First-principles data

orthorhombic (Pca2_1) Hf0.5Zr0.5O2(001) ferroelectric capacitor with Ti-terminated TiN(111) electrodes at zero bias, 8 cation planes thick, ordered alloy, rock-salt TiN strained to fit the film, abrupt single-domain model, polarization counted from cubic fluorite, with 1/2 O removed and 1/2 N added for each outermost cation at its top interface, polarized away from the top interface by LDA on r2SCAN+rVV10 geometries (remark: not checked against measurements; the film became distorted at an interface) => out-of-plane electric field in the film (negative if it opposes the polarization) -3.6 MV/cm
lattice diffusion of Cl in fcc Ir by DFT-PBEsol (remark: the same calculation in r2SCAN missed its lab check) => migration barrier of the pair of substitutional Cl and a vacancy on Ir sites 3.26 eV
the gas-phase dissociative ionization e⁻ + ScCp2H → ScCpH⁺ + Cp + 2 e⁻ by ωB97M-V//ωB97X-D3(BJ) (remark: not checked against measurements) => thermochemical threshold energy at 0 K 10.26 eV
ZnInGaO4 (IGZO) in R3m, Co_In defect, ordered structure, charge state +1, 1 unpaired electron by r2SCAN + T-matrix (remark: not checked against measurements; the defect's scattering is probably a little low; a charged defect's resonance can depend on the cell's size; leaves out scattering by the defect's spin or reorientation; the change in the bonds probably reaches beyond the atoms calculated; the real, disordered material conducts heat much less well) => lowest resonant phonon-scattering frequency (sharp or broad, from the scattering phase shifts) 2.6 THz
amorphous In-Ga-Zn oxide (In:Ga:Zn = 2:3:1), O atom (bonded to 1 In and 2 Ga; 3.49 Å from the defect) at interstitial H (charge -1; as H on metal; nearest metals Ga at 1.6 Å, In at 1.9 Å, Ga at 2.9 Å, In at 3.3 Å and Ga at 3.4 Å) by DFT-r2SCAN (remark: not checked against measurements; a learned potential made the glass; usually not the lowest form at this charge; includes a lasting rearrangement of the glass; without the cell's charged background, about 0.2 eV higher per unit of positive charge; with the core hole its sign may differ) => initial-state O 1s binding-energy shift (relative to its element's mean in the defect-free film) -0.51 eV, initial-state O 1s binding-energy shift (relative to the same atom without the defect) 0.05 eV
hydroxylated monoclinic ZrO2(001), with 7.5 bridging OH per nm², after replacing 7.5 OH per nm² by Cl, 1.07 nm² cell by r2SCAN+rVV10 => highest occupied level of the slab's upper half (relative to vacuum) -7.76 eV, lowest unoccupied level of the slab's upper half (relative to vacuum) -3.86 eV
hydroxylated monoclinic HfO2(-111) slab carrying 2.3 bridging and 2.3 terminal OH groups per square nanometer, band of the bend of OH bonded to Hf and Mo (the higher in wavenumber of 2 such; one mode per cell) at the reacting site after the step O-MoF5* + H2O → O-MoF4(OH)* + HF (earlier: MoF6 binds at O-H and loses F as HF), A_cell = 1.3 nm² by DFT-PBEsol (remark: not checked against measurements; other bonds also changed, which the equation doesn't show; the product may have lower forms) => infrared intensity (per cell, field normal to the surface) 29 km/mol
Si(001)–Si4O5N2 interface, interstitial H (charge +1; 5.4 Å into the Si from the interface; nearest its centre are H at 0.0 Å, Si at 1.6 Å and Si at 1.6 Å) in a stack by PBEsol on HSE06 geometries (remark: atoms' shifts narrowly missed their lab check; one small model of the interface) => initial-state Si 2p binding-energy shift caused by the defect (one atom 4.2 Å from the defect's centre) 0.30 eV
amorphous InZnO_x (In/Zn = 1/2), Zn atom (bonded to 4 O and 1 H; to 5 O without the defect; 1.99 Å from the defect) at an O vacancy holding two H (charge +2; as one H on metal and a hydroxyl; the missing O was bonded to 1 In and 3 Zn; nearest metals Zn at 1.7 Å, In at 1.9 Å, Zn at 2.2 Å, Zn at 2.7 Å and In at 3.3 Å) by DFT-r2SCAN (remark: such values missed their lab check; a learned potential made the glass) => quadrupole coupling C_Q of ⁶⁷Zn -11.8 MHz, field-gradient asymmetry η 0.66
bare TiN(100), C atom (bonded to 3 H and N; one of 6 alike) of intact adsorbed ZrCp(NMe2)3, coverage 0.86 per nm² by r2SCAN ΔSCF on r2SCAN+rVV10 geometries (remark: not checked against measurements) => initial-state part of the C 1s shift (relative to C bonded to 3 H and N in gaseous ZrCp(NMe2)3, after adding the adsorbate-free surface's work function) 0.48 eV
monoclinic gallia, Fe_Ga-H_i complex, Ga site surrounded by 6 O atoms averaging 2.00 Å away, m_tot(q = +1) = 5 μB, m_tot(q = 0) = 4 μB, q = +1 not in its ground-state configuration by DFT-r2SCAN (remark: such energies were too low in their lab check) => vertical photoionization energy (electron release from charge 0) 1.40 eV
amorphous Ga-Zn oxide (Ga:Zn = 1:2), O atom (neighbours Zn at 1.91 Å (which has 4 O), Zn at 1.91 Å (4 O), Zn at 1.95 Å (4 O)), defect-free, quenched sample 4, 1 eV broadening, energy scale calibrated to ZnO's measured peak by r2SCAN with a full core hole (remark: not checked against measurements; a learned potential made the glass) => peak cross-section of the O K-edge absorption (1st of 4 peaks) 1.04 Mb, peak cross-section of the O K-edge absorption (2nd of 4 peaks) 0.97 Mb, peak cross-section of the O K-edge absorption (3rd of 4 peaks) 0.48 Mb, peak cross-section of the O K-edge absorption (4th of 4 peaks) 0.43 Mb
ordered Hf0.5Zr0.5O2 in Pc, Ga_Hf-W_Hf complex, polar orthorhombic phase, Hf and Zr in alternate (001) planes, charge -2, spin 3/2, about C1 symmetry, nucleus: O with 1 Zr at 2.11 Å, 1 Hf at 2.12 Å and 1 W at 2.12 Å, 2.12 Å from the atom with the most spin by DFT-HSE06 => isotropic ¹⁷O hyperfine coupling a 1.41 MHz, axial ¹⁷O hyperfine coupling b (A∥ = a + 2b) 1.57 MHz, net spin on the atom (in its Voronoi cell) 0.091 electrons, net s spin on the atom (in its PAW sphere) -0.001 electrons, net p spin on the atom (in its PAW sphere) 0.016 electrons
the reaction Ni(CO)4* → Ni(CO)3* + CO* on Ni/Si-terminated NiSi(111) precovered with 4.3 I per nm², 1.16 nm² cell by harmonic transition-state theory on optB88-vdW//rev-vdW-DF2 (remark: the same calculation in rev-vdW-DF2 missed its lab check on clean surfaces' barriers; may be too fast, as any rise to the separated fragments isn't counted) => log10 of the forward rate constant in s⁻¹ (200 °C) 2.9, log10 of the forward rate constant in s⁻¹ (300 °C) 4.0, log10 of the forward rate constant in s⁻¹ (400 °C) 4.7, log10 of the reaction probability per collision from the gas (300 °C, if the layer doesn't block it) -8.0
α-aluminium oxide in R-3c, Cl_O-Ga_Al complex, charge +2, spin 1/2, about C1 symmetry, nucleus: O with 4 Al at 1.90 to 2.10 Å, 2.34 Å from the atom with the most spin by DFT-HSE06 => principal ¹⁷O hyperfine value (smallest in size) 10.9 MHz, principal ¹⁷O hyperfine value (middle in size) 11.1 MHz, principal ¹⁷O hyperfine value (largest in size) -149 MHz, core-polarization part of the isotropic ¹⁷O hyperfine coupling 44.9 MHz
amorphous GaZnO_x (Ga/Zn = 2/1), Ga atom (neighbours O at 1.80, 1.81, 1.86 and 1.89 Å; nearest metal Ga at 2.96 Å), quenched, defect-free, sample ID 4 by DFT-r2SCAN (remark: not checked against measurements; a learned potential made the glass) => initial-state Ga 1s binding-energy shift (relative to its element's mean in the defect-free film) -0.06 eV